Formula; System; Theory; Remark; Lowest-formation-energy charge state with the Fermi level at the valence band edge of amorphous In3GaZn2O8 [e]; Most stable charge state when EF lies at the CBM of a-In3GaZn2O8 [e]
V_O + N near the interface of a-HfO2 on a-In3GaZn2O8; depth in a-HfO2 = 0.0 Å, relative to interface 2; hybrid DFT (HSE06); "one site in one model; shallow levels aren't counted; includes a wider rearrangement of the stack"; 4; -1
V_O + N near the interface of a-Al2O3 on a-In3GaZn2O8; depth in a-Al2O3 = 0.4 Å, relative to interface 1; HISS; "one site in one model; shallow levels aren't counted"; 2; -1